Relaxed structures from a DFT study of Mo on Si's site near the interface of amorphous SiO2 on monolayer MoS2

They can include metastable forms and reference structures, such as a clean host or a free molecule. Learned potentials proposed many of the starting structures, and made any amorphous part.

A periodic cell (H16Mo33O172S64Si81, net moment 2 μB), relaxed in HSE06+D3(BJ):
366
Lattice="12.6898 10.9897 0 -12.6898 10.9897 0 0 0 22.2049" pbc="T T T"
S -0.737 2.777 1.535
S 2.429 2.784 1.539
S -5.496 5.512 1.536
S -2.315 5.519 1.541
S 0.85 5.527 1.545
S 4.016 5.521 1.547
S -7.083 8.27 1.531
S -3.904 8.275 1.533
S -0.746 8.263 1.548
S 5.604 8.268 1.544
S 8.779 8.277 1.536
S -11.846 11.022 1.539
S -8.676 11.023 1.532
S -5.502 11.019 1.53
S -2.324 11.01 1.529
S 0.844 11.014 1.537
S 4.015 11.018 1.534
S 7.188 11.017 1.535
S 10.364 11.013 1.532
S -7.084 13.768 1.536
S -3.911 13.761 1.529
S -0.739 13.764 1.523
S 2.431 13.769 1.528
S 5.609 13.764 1.531
S 8.783 13.759 1.533
S -5.5 16.507 1.54
S -2.323 16.511 1.53
S 0.849 16.517 1.528
S 4.019 16.508 1.532
S -0.748 19.257 1.537
S 2.442 8.267 1.575
S 2.44 19.261 1.56
Mo 0.848 1.861 3.076
Mo -3.906 4.599 3.071
Mo -0.738 4.608 3.076
Mo 2.433 4.608 3.086
Mo 4.025 7.346 3.088
Mo -5.488 7.351 3.06
Mo -2.33 7.351 3.077
Mo 0.841 7.352 3.088
Mo 7.2 7.353 3.071
Mo -10.258 10.111 3.078
Mo -7.088 10.107 3.067
Mo -3.917 10.098 3.066
Mo -0.742 10.1 3.075
Mo 2.431 10.112 3.082
Mo 5.602 10.108 3.075
Mo 8.774 10.098 3.071
Mo -5.497 12.849 3.07
Mo -2.325 12.846 3.064
Mo 7.194 12.849 3.071
Mo 10.365 12.845 3.072
Mo -8.671 12.853 3.069
Mo 0.848 12.851 3.065
Mo 4.018 12.854 3.063
Mo -7.086 15.594 3.079
Mo -3.907 15.59 3.068
Mo -0.738 15.599 3.059
Mo 2.432 15.597 3.07
Mo 5.603 15.593 3.069
Mo -2.33 18.341 3.07
Mo 0.841 18.342 3.072
Mo 4.024 18.335 3.071
Mo -0.741 21.089 3.072
S -0.739 2.779 4.598
S 2.435 2.771 4.616
S -5.494 5.52 4.602
S -2.33 5.517 4.609
S 0.841 5.52 4.625
S 4.023 5.516 4.624
S -7.072 8.261 4.585
S -3.919 8.268 4.606
S -0.748 8.27 4.62
S 2.433 8.275 4.62
S 5.618 8.268 4.603
S 8.777 8.267 4.609
S -11.847 11.02 4.615
S -8.671 11.031 4.604
S -5.501 11.018 4.606
S -2.338 11.011 4.593
S 0.841 11.027 4.614
S 4.017 11.038 4.605
S 7.191 11.021 4.611
S 10.357 11.008 4.597
S -7.082 13.76 4.612
S -3.906 13.759 4.607
S -0.736 13.776 4.583
S 2.433 13.765 4.604
S 5.605 13.764 4.607
S 8.782 13.759 4.611
S -5.489 16.508 4.608
S -2.325 16.506 4.599
S 0.841 16.51 4.608
S 4.02 16.507 4.609
S -0.744 19.256 4.61
S 2.434 19.259 4.607
H -7.711 8.801 6.744
H 4.919 8.913 6.773
O -1.521 12.381 7.098
O 10.949 12.427 7.175
H -0.839 17.72 7.217
H -0.883 6.737 7.252
O -8.038 9.515 7.297
O 4.632 9.632 7.341
H 10.797 11.536 7.493
H -1.906 11.583 7.465
O -1.763 3.999 7.712
H -2.498 8.327 7.712
O -3.031 9.136 7.748
O -1.692 14.971 7.666
H -2.483 19.316 7.703
O -1.681 6.675 7.78
O 9.68 9.139 7.755
O -1.634 17.652 7.75
O 0.55 2.707 7.903
O 0.654 13.742 7.91
O -5.493 9.919 8.035
O 7.196 9.896 8.034
Si -0.975 13.571 8.031
Si -1.078 2.587 8.082
Si -7.054 10.121 8.417
Si 5.656 10.149 8.471
O -7.472 11.667 8.613
Si -1.837 16.279 8.613
Si -1.885 5.311 8.655
Si 8.409 9.093 8.749
Si -4.292 9.102 8.753
O 5.305 11.7 8.75
O -9.654 13.149 8.802
O 3.116 13.174 8.886
O -4.74 7.595 9.131
O 7.987 7.577 9.118
Si 1.492 2.349 9.183
Si 1.557 13.348 9.207
O -3.338 16.336 9.194
O -3.381 5.372 9.252
Si -8.19 12.839 9.437
O -7.242 14.132 9.377
O -6.052 16.365 9.42
O 5.503 14.162 9.547
O -6.109 5.447 9.566
Si 4.561 12.862 9.566
O -1.283 13.232 9.604
O -1.324 2.286 9.675
O -0.674 16.167 9.728
O 0.884 0.949 9.791
O -0.706 5.203 9.754
Si -4.683 6.156 9.828
O -7.215 9.357 9.825
O 0.939 11.925 9.753
Si -4.656 17.1 9.757
O 5.494 9.334 9.851
O 8.746 9.826 10.143
O 4.078 5.176 10.23
O -3.931 9.809 10.157
Si -7.151 15.497 10.226
O 1.282 3.503 10.316
O 1.661 6.077 10.441
O -1.478 10.747 10.391
Si -0.535 12.058 10.438
O 1.297 14.476 10.358
Si 5.535 15.528 10.396
O 4.039 16.111 10.45
Si -0.569 1.121 10.516
O 11.167 10.809 10.485
O 1.656 17.068 10.493
Si 0.573 4.91 10.689
O 3.686 7.673 10.711
Si 0.578 15.884 10.699
O 3.701 18.636 10.691
Si 3.152 6.209 11.036
Si -8.175 8.962 11.034
O -8.345 12.528 11.015
Si 4.518 8.976 11.062
Si -2.96 10.688 11.058
Si 9.66 10.723 11.084
O -3.55 12.205 11.144
O 4.367 12.554 11.141
Si 3.118 17.226 11.145
O 9.042 12.23 11.169
O -9.263 10.123 11.306
O 3.445 10.156 11.316
O -4.568 6.117 11.441
O -4.601 17.027 11.374
O -6.797 15.321 11.802
O -2.169 16.937 11.936
O -2.136 5.954 12.011
O -0.258 12.439 11.986
O 5.919 15.394 11.972
O -0.239 1.534 12.05
Si -8.953 11.502 12.092
O -3.587 3.673 12.211
Si 3.713 11.504 12.168
O -3.551 14.631 12.188
O 0.181 5.005 12.274
O -7.226 8.76 12.336
O 0.148 15.994 12.273
Si -3.573 16.253 12.337
Si -3.559 5.295 12.386
O 5.449 8.788 12.377
O -5.698 13.106 12.391
Si -4.078 13.112 12.377
Si 8.569 13.146 12.418
O 0.746 10.053 12.537
O 6.951 13.147 12.506
O 0.679 21.11 12.463
O 3.155 5.954 12.643
O -2.892 10.092 12.569
O 9.682 10.102 12.584
O -0.252 18.625 12.617
O -10.314 12.124 12.681
O 2.332 12.127 12.709
O -0.193 7.606 12.764
Si -0.857 17.142 12.839
O 3.06 17.122 12.773
Si -0.814 6.124 12.914
Si 0.808 11.637 12.898
Si -11.845 11.677 12.907
Si -6.614 14.282 13.016
O -7.863 11.113 13.227
Si 6.067 14.325 13.164
O -5.34 10.323 13.43
O 4.73 11.092 13.361
Si 0.491 19.813 13.4
Si 0.681 8.746 13.483
Si -6.869 9.859 13.471
O 7.262 10.378 13.546
Si 5.752 9.848 13.568
O -8.027 13.808 13.642
O 2.18 8.166 13.721
O -3.616 12.31 13.729
Si -3.808 10.687 13.781
Si 8.815 10.721 13.817
O 9.057 12.338 13.755
O 4.651 13.85 13.792
O 1.974 19.298 13.818
O -3.826 5.613 13.934
O -3.835 16.597 13.88
Si 2.789 6.694 14.033
Si 2.632 17.861 14.15
O -5.792 14.881 14.286
O 0.366 11.851 14.426
O 6.89 14.912 14.437
O -1.31 17.049 14.391
O 0.515 0.837 14.473
O -1.287 5.985 14.46
O -0.324 20.325 14.714
O 1.65 5.897 14.878
O 4.149 6.824 14.912
O -7.105 9.184 14.907
O 0.049 9.26 14.897
O 5.512 9.107 14.969
O 1.531 17.028 15.013
Si -2.805 17.06 15.026
Si -2.784 6.026 15.09
O 3.942 18.099 15.077
O 2.747 3.637 15.215
O -3.384 10.052 15.187
O 9.286 10.094 15.204
Si -8.59 13.788 15.169
Si 4.062 13.909 15.304
O 2.821 14.905 15.333
O -3.407 18.476 15.498
Si 0.027 21.686 15.534
O -3.36 7.45 15.588
Si 0.274 10.717 15.575
O -8.847 12.266 15.649
O 3.586 12.453 15.791
Si 4.816 7.952 15.852
Si -7.914 8.216 15.887
Si -5.922 14.677 15.889
Si 1.79 4.693 15.958
Si 6.765 14.695 16.035
Si 1.764 15.842 16.093
O -7.501 14.474 16.165
O -2.772 4.959 16.301
Si -3.465 8.888 16.3
Si 9.237 8.894 16.271
O 11.507 11.337 16.347
O 5.188 14.487 16.325
O -2.753 16.022 16.259
O 0.429 3.925 16.413
O 1.676 10.702 16.364
O -5.119 13.347 16.385
O -11.428 10.381 16.519
O -0.896 11.173 16.543
O 7.562 13.358 16.507
O 0.495 14.918 16.54
O 3.661 8.649 16.743
O -5.302 15.912 16.74
O -8.874 9.215 16.779
O -5.3 4.94 16.891
O 5.939 7.394 16.896
O -6.89 7.516 16.943
Mo -9.965 11.488 16.952
Si 2.677 11.814 16.958
O -4.849 9.107 17.15
O 7.88 9.109 17.149
O -2.127 19.874 17.185
O 2.456 5.286 17.316
O -2.196 8.936 17.275
Si -3.795 4.891 17.55
O -3.098 12.098 17.533
Si -3.831 15.914 17.46
O 2.353 16.465 17.474
O 1.756 2.009 17.62
O 1.838 12.965 17.707
Si 0.512 3.011 17.786
Si 11.063 11.822 17.819
O 9.47 12.024 17.765
Si -4.324 13.102 17.787
Si -1.554 11.807 17.863
Si 8.299 13.101 17.94
Si 0.589 13.986 17.889
Si -6.01 8.372 18.027
Si 6.671 8.386 17.971
O 3.636 11.041 17.995
O -0.849 2.212 18.141
Si 3.849 9.442 18.142
O -0.757 13.171 18.218
O -3.712 14.527 18.273
O -3.713 3.518 18.389
Si -8.764 9.434 18.416
O -3.536 17.141 18.437
O -3.4 6.109 18.504
O 5.437 9.3 18.551
O -9.169 10.991 18.605
O -0.033 8.551 18.733
Si -1.556 9.096 18.747
O -0.006 19.408 18.73
Si -1.502 20.036 18.668
O -7.18 9.262 18.768
Si 2.041 5.168 18.894
O 11.338 10.65 18.917
H -5.807 11.771 18.851
O 0.855 4.054 18.986
H 6.697 11.89 18.957
O -5.311 12.582 18.954
O 2.709 8.878 19.132
O -1.493 10.698 19.052
O 7.239 12.67 19.079
O 0.968 14.963 19.119
Si 2.044 16.185 19.059
O 2.801 19.493 19.087
O -5.247 7.673 19.257
O 7.397 7.783 19.283
O 1.512 6.575 19.44
H 3.97 15.149 19.54
Si 1.308 8.162 19.574
Si -3.796 18.209 19.622
Si 1.306 19.071 19.634
O -2.585 19.3 19.639
H 3.724 3.926 19.671
Si -3.748 7.167 19.671
O -2.583 8.3 19.729
O 3.321 4.783 19.803
O 1.387 17.466 19.766
O 3.409 15.856 19.856
O 1.026 19.822 21.026
O -3.797 6.511 21.133
O 0.962 8.624 21.075
O -3.795 17.539 21.081
H -4.574 6.025 21.416
H -4.572 17.065 21.382
H 1.642 8.53 21.749
H 1.668 19.718 21.736
